crystal & symmetry & method & magnetic moment per atom [μB per atom] \\
\hline
Li$_6$PCl$_3$ & P3m1 & DFT (PBE) & 0.00 \\